First-principles data

rhombohedral Zn2RuGa3 [R-3m, #166] | PBEsol (remark: without LO-TO splitting) | highest Γ-point phonon frequency 357 cm-1